First-principles data

Ba2MoO5 (space group Pna2_1) was studied in r2SCAN, where its static dielectric constant κ equals 21.8.